Calculated properties

ordered SiTe1.5S0.5 (No. 8); PET-OMat-S+D3(BJ) (machine-learned potential); bulk modulus B: 14 GPa
Ba2ZnAu (No. 156); PBEsol; bulk modulus B: 16 GPa
NbTa5C6 (No. 164); PBEsol; bulk modulus B: 340 GPa
ZrNb2Si2C5 (No. 156); SevenNet-0 (machine-learned potential) (remark: doubtful: the cell is unstable against strain in DFT); bulk modulus B: 200 GPa
BeCdSnSiP4 (I-4); PET-OMat-S (machine-learned potential); bulk modulus B: 72 GPa
CdZn2Te3 (C2221); PBEsol; bulk modulus B: 47 GPa
Sn4Te5 (No. 87); PBEsol; bulk modulus B: 35 GPa
Ti3Nb3Ir2 (Pmm2); SevenNet-0 (machine-learned potential); bulk modulus B: 202 GPa